DFT results

cubic PbSi$_{53}$ (F$\bar{4}$3m, #216) was studied in HSE06, where its theoretical band gap equals 1.04 eV.